formula; method; result
insertion reaction of GaI with the H3Sn–SnH3 σ bond; CCSD(T) at the basis limit; "insertion barrier 96.37 kJ/mol; reaction energy -37.55 kJ/mol; singlet-triplet gap of the attacker 303.50 kJ/mol"
Si diffusion via Si⁰-Si⁺-O at the SiO2/Si(111) interface (model A, entry 19, d(Si-Si) = 2.30 Å, ∠Si-O-Si = 135°); PET-MAD (a learned potential); "formation energy relative to the atom in crystalline Si 2.79 eV; migration barrier 0.0551 eV"
oxygen on +0.8%-strained Ti_ML/Rh/Ir(111); PET-MAD (a learned potential); "O adsorption energy at 1/4 ML -6.50 eV; O adsorption energy from 1/4 to 1/2 ML -6.50 eV; O adsorption energy from 1/2 to 1 ML -5.82 eV; upright O vibration at 1/4 ML 515 cm⁻¹"
a (20-23) grain boundary in Ru, second form; LDA (CP2K, on a learned potential's structure); specific resistance 0.7092 fΩ m²
S-doped Mo Σ9(114) grain boundary (interstitial sites 1 and 2 + small-volume substitutional site); PET-MAD (a learned potential); "segregation energy per defect -1.94 eV; excess volume 2.49 Å"
B for Si in plane 3 (site 1, with 4 Si as neighbours) at a contact of amorphous Co0.50Si0.50 on Si, sample 3; a tunnelling model on r2SCAN (VASP, relaxed); log10 of the contact resistivity in Ω cm² -9.39
second variant of the Σ17(530) grain boundary in copper with sulfur replacing the host atom at the crowded site; PET-MAD (a learned potential); "segregation energy per defect -0.944 eV; boundary energy 0.87 J/m²; excess volume 0.750 Å"
O hopping along Si⁰-Si²⁺-O at a Si(001)/SiO2 interface, model B (entry 31: Si-Si 2.34 Å, Si-O-Si 143°) at +2.0% strain with charge -1; r2SCAN (VASP, relaxed, test path: True); "energy change in the hop 5.16 eV; migration barrier 5.26 eV"